First-principles data

[r2SCAN+rVV10] a free-standing (100) film of 6 cation layers cut from β (C2/m) Ga2O3, indexed on a 12.2 × 3.0 × 5.8 Å cell, 2×1 cell, bare, doped with 1 Sc for Ga per 35 Å² cell, dopants in the middle layers (remark: not checked against measurements): mean effective coordination number of Sc = 5.8, mean bond length of Sc = 2.075 Å, mean Bader charge of Sc = 2.12 e, mean change in the bond vectors far from the dopants = 0.01 Å